First-principles data

- Fe6Co5Ni (P-3m1): DFT-r2SCAN enthalpy of formation -0.19 eV per atom
- Mn₂AsSb (P6̄m2, no. 187), (112̄0)-oriented surface, slab thickness = 3.7 Å: PBEsol+SOC (remark: doubtful: it includes the strain energy of another functional's geometry) γ_surf 0.75 J/m2
- Fe₄Pt₃Pd₂ (C2/m, no. 12), (100)-oriented surface, slab thickness = 8.0 Å: r²SCAN+rVV10 magnetization M 1.69 Bohr magnetons per atom
- Y₃Zn₂Ga (C2/m, no. 12): DFT-r2SCAN density of states within about 0.4 eV of the Fermi energy 0.666 states/eV per atom, GH 39.85 GPa, Young's modulus (Voigt–Reuss–Hill average) 99.90 GPa, polycrystalline Poisson's ratio ν (Hill average) 0.253, polycrystalline longitudinal elastic wave velocity vl 4.603 km/s, S-wave velocity of the polycrystalline material 2.645 km/s